Calculated properties

Compound & Space group & Method & Magnetization M [Bohr magnetons per atom] \\
\hline
trigonal Ge2As2Se5 & P-3m1, #164 & r2SCAN+D4 & 0.00 \\